We ran r2SCAN on Sr3V2H2O5 in Immm, #71 (at 600 K) and found that its intragrain lattice thermal conductivity along a for a grain size of 100 nm is 2.8 W/(m·K), its b-axis κph within one 100 nm crystallite is 4.0 W/(m·K) and its intragranular κ_lat along the c axis (grain size 100 nm) is 2.1 W/(m·K).
We ran r2SCAN+rVV10 on Sr2CaTe3 in P-3m1, #164 (at 300 K) and found that its intragrain lattice thermal conductivity along a for a grain size of 100 nm is 4.5 W/(m·K), its b-axis κph within one 100 nm crystallite is 4.5 W/(m·K) and its intragranular κ_lat along the c axis (grain size 100 nm) is 4.4 W/(m·K).
We ran r2SCAN on Ca2NbN3 in Cmc21, #36 (at 600 K) and found that its intragrain lattice thermal conductivity along a for a grain size of 100 nm is 4.3 W/(m·K), its b-axis κph within one 100 nm crystallite is 4.8 W/(m·K) and its intragranular κ_lat along the c axis (grain size 100 nm) is 7.6 W/(m·K).
We ran r2SCAN+rVV10 on CaGa2Te4 in Cccm, #66 (at 300 K) and found that its intragrain lattice thermal conductivity along a for a grain size of 100 nm is 1.6 W/(m·K), its b-axis κph within one 100 nm crystallite is 0.83 W/(m·K) and its intragranular κ_lat along the c axis (grain size 100 nm) is 0.77 W/(m·K).
When Ag2Nb4O11 in Cc, #9 (at 300 K) is calculated with r2SCAN, the intragrain lattice thermal conductivity along a for a grain size of 100 nm is 1.2 W/(m·K), the b-axis κph within one 100 nm crystallite is 1.5 W/(m·K) and the intragranular κ_lat along the c axis (grain size 100 nm) is 1.6 W/(m·K).
We ran r2SCAN+rVV10 on SrCa2Sb2 in P-3m1, #164 (at 300 K) and found that its intragrain lattice thermal conductivity along a for a grain size of 100 nm is 2.0 W/(m·K), its b-axis κph within one 100 nm crystallite is 2.0 W/(m·K) and its intragranular κ_lat along the c axis (grain size 100 nm) is 2.4 W/(m·K).
When Gd3MgAlS7 in P63, #173 (at 600 K) is calculated with r2SCAN, the intragrain lattice thermal conductivity along a for a grain size of 100 nm is 0.73 W/(m·K), the b-axis κph within one 100 nm crystallite is 0.73 W/(m·K) and the intragranular κ_lat along the c axis (grain size 100 nm) is 1.2 W/(m·K).
We ran r2SCAN on LiPrO2 in P21/c (at 300 K) and found that its intragrain lattice thermal conductivity along a for a grain size of 100 nm is 2.2 W/(m·K), its b-axis κph within one 100 nm crystallite is 2.0 W/(m·K) and its intragranular κ_lat along the c axis (grain size 100 nm) is 2.2 W/(m·K).
When wurtzite-stannite Cu2MnGeSe4 (at 300 K) is calculated with r2SCAN, the intragrain lattice thermal conductivity along a for a grain size of 100 nm is 2.0 W/(m·K), the b-axis κph within one 100 nm crystallite is 1.6 W/(m·K) and the intragranular κ_lat along the c axis (grain size 100 nm) is 2.0 W/(m·K).
When Ca3IrO6 in R-3, #148 (at 600 K) is calculated with r2SCAN, the intragrain lattice thermal conductivity along a for a grain size of 100 nm is 2.9 W/(m·K), the b-axis κph within one 100 nm crystallite is 2.9 W/(m·K) and the intragranular κ_lat along the c axis (grain size 100 nm) is 2.5 W/(m·K).
We ran r2SCAN on BaHfN2 in P4/nmm, #129 (at 600 K) and found that its intragrain lattice thermal conductivity along a for a grain size of 100 nm is 3.2 W/(m·K), its b-axis κph within one 100 nm crystallite is 3.2 W/(m·K) and its intragranular κ_lat along the c axis (grain size 100 nm) is 1.9 W/(m·K).
We ran r2SCAN on boron suboxide in R-3m, #166 (at 300 K) and found that its intragrain lattice thermal conductivity along a for a grain size of 100 nm is 56 W/(m·K), its b-axis κph within one 100 nm crystallite is 56 W/(m·K) and its intragranular κ_lat along the c axis (grain size 100 nm) is 40 W/(m·K).
When Ba3ZnSb2O9 in P-3m1 (at 600 K) is calculated with r2SCAN, the intragrain lattice thermal conductivity along a for a grain size of 100 nm is 1.9 W/(m·K), the b-axis κph within one 100 nm crystallite is 1.9 W/(m·K) and the intragranular κ_lat along the c axis (grain size 100 nm) is 1.6 W/(m·K).
When Mn2FeCr3O8 in R-3m, #166 (at 600 K) is calculated with r2SCAN+U, the intragrain lattice thermal conductivity along a for a grain size of 100 nm is 7.0 W/(m·K), the b-axis κph within one 100 nm crystallite is 7.0 W/(m·K) and the intragranular κ_lat along the c axis (grain size 100 nm) is 6.5 W/(m·K).
We ran r2SCAN on BiInO3 in R3c (at 300 K) and found that its intragrain lattice thermal conductivity along a for a grain size of 100 nm is 2.9 W/(m·K), its b-axis κph within one 100 nm crystallite is 2.9 W/(m·K) and its intragranular κ_lat along the c axis (grain size 100 nm) is 2.7 W/(m·K).
We ran r2SCAN on AgCu2SbSe4 in I-42m, #121 (at 300 K) and found that its intragrain lattice thermal conductivity along a for a grain size of 100 nm is 0.95 W/(m·K), its b-axis κph within one 100 nm crystallite is 0.95 W/(m·K) and its intragranular κ_lat along the c axis (grain size 100 nm) is 0.66 W/(m·K).